First-principles data

r²SCAN+rVV10 run on P63/mmc PtSn(10-11) on Ibam Ba2ZnAs2(010) finished: minimum interfacial distance = 2.52 Å, dipole potential step across the interface = 2.73 eV
r²SCAN+rVV10 with HSE06 band edges run on Bi2GeTe4(0001)/BaF2(111) stack finished: VBO (Bi2GeTe4 − BaF2) = 3.83 eV, CBO (Bi2GeTe4 − BaF2) = -4.66 eV
r2SCAN run on Au3In2 (space group P-3m1) finished: net magnetic moment μ = 0.00 Bohr magnetons per atom
r²SCAN with HSE06 band edges run on film of CaIr on amorphous SiO2 (remark: a learned potential made the glass; doubtful) finished: p-type barrier height = 6.18 eV
r²SCAN+rVV10 run on Ba2CuScO4 (space group P4/mmm), partner: Ag(001), face: (0 0 1) finished: work of adhesion to Ag(001) (r2SCAN+rVV10) = 0.86 J/m^2, r2SCAN+rVV10 wetting ratio with Ag(001) = 0.34, Ag(001) interface energy σ_int from r2SCAN+rVV10 = 2.04 J/m^2
r²SCAN+rVV10 run on Pt5Se4(001)/YH2(111) interface finished: work per unit area to separate the interface into two free surfaces = 1.81 J/m^2, minimum interfacial distance = 1.76 Å, contact potential difference = 2.32 eV
r²SCAN+rVV10 with HSE06 band edges run on R3m BaTiO3(11-20) on P63/mmc K3P(10-10) finished: VBO (BaTiO3 − K3P) = -3.21 eV, CBO (BaTiO3 − K3P) = -0.419 eV
r²SCAN with HSE06 band edges run on CaSi on SiGe(001) finished: n-type barrier height = 0.706 eV, p-type barrier height = 0.329 eV